Crystal & Space group & Functional & Debye mean of the sound speeds [km/s] & Highest sound speed in any direction [km/s] & Lowest sound speed in any direction [km/s] & Acoustic impedance of a polycrystal [MRayl] & Least lattice thermal conductivity at 300 K by Cahill's model [W/(m K)] \\
\hline
K2SnAs2 & Ibam & r2SCAN+rVV10 & 1.66 & 3.88 & 0.85 & 10.8 & 0.32 \\